r²SCAN gives V_Sn^{×} in SnZn2Sc [P4/mmm, no. 123] (Sn-rich conditions) (remark: ends as Zn on Sn's site beside a vacancy of Zn) a net magnetic moment change Δμ of 0.0 μB.
r²SCAN + SOC gives Ru3FeSi2 [P4/mmm, no. 123] a MAE per unit volume of 0.69 MJ/m³ and a MCA energy of 0.33 meV per magnetic atom.
r²SCAN predicts that Au-197 Mossbauer data on InAuSc [P6_3/mmc, no. 194] has a quadrupole splitting ΔEQ of Au of -0.67 mm/s, an EFG tensor eigenvalue Vzz for Au of -6.31 ×10²¹ V/m² and an Au-site field-gradient asymmetry parameter of 0.00.
r²SCAN with HSE06's shift predicts that amorphous Sb13Te49S38 has a calculated Tauc gap of 0.884 eV and a n at 1550 nm of 3.527.